Computed values

r2SCAN+rVV10 predicts that Mn5AgAs2 (space group P2/c, No. 13) has a crystallographic density Dx of 7.24 g/cm³, a decomposition energy (negative if stable) of 50 meV atom⁻¹, an atomisation energy per atom of 3.56 eV/atom and a Fermi-level density of states of 0.43 per eV per atom.